First-principles data

Crystal; Symmetry; System; Theory; Atomic volume [A^3/atom]
HgBe3S3Se; R3m; +1% uniaxial strain along [11-20]; DFT (PBEsol); 17.3
α-RbN3; I4/mcm, no. 140; -; r2SCAN meta-GGA; 18.6
tetragonal AlNi2Mo; P4/mmm, no. 123; -; r2SCAN meta-GGA; 12.3
orthorhombic ordered Mg0.75Zn0.25Se; Amm2, no. 38; ε_biax = -2% in the (010) plane; CHGNet 0.3.0 (machine-learned potential); 27.0
SiGeO4; Pnc2; -; rigid-ion Morse (force field); 9.1
Ti2Pt2S7Te; Cm; -; MACE-MPA-0+D3(BJ) (machine-learned potential); 19.6
orthorhombic AlTi3Ru2; Amm2, no. 38; -; r2SCAN meta-GGA; 15.0
tetragonal Hg2CdMgTe4; P-42m, no. 111; -; HSE06 hybrid DFT; 34.9